DFT results

formula & space group & case & functional & energy relative to the unstrained structure [meV atom⁻¹] & direction-averaged in-plane stress σ$_{ip}$ (positive for tension) [GPa] \\
\hline
ordered In$_{0.5}$Al$_{0.5}$Sb & P3m1 & -1.5% biaxial strain in the (0001) plane & r²SCAN+rVV10 & 5.240 & -1.765 \\